Calculated properties

Fe4Ni3Pd in Pmma / r²SCAN / 3d-projected electron count per Fe site in the occupied bands: 6.7 / occupied Fe 3d band centre relative to E_F: -3.01 eV / 3d-projected electron count per Ni site in the occupied bands: 8.8 / occupied Ni 3d band centre relative to E_F: -2.25 eV / 4d-projected electron count per Pd site in the occupied bands: 9.3 / occupied Pd 4d band centre relative to E_F: -3.88 eV
HfZn2Si in P4/mmm / r²SCAN / 5d-projected electron count per Hf site in the occupied bands: 4.0 / occupied Hf 5d band centre relative to E_F: -3.10 eV / 3d-projected electron count per Zn site in the occupied bands: 9.9 / occupied Zn 3d band centre relative to E_F: -8.01 eV / 3p-projected electron count per Si site in the occupied bands: 3.3 / occupied Si 3p band centre relative to E_F: -4.23 eV